First-principles data

crystal	symmetry	method	density of states within about 0.2 eV of the Fermi level [states/eV per atom]
hexagonal BiScInI	P-6m2	r²SCAN	0.576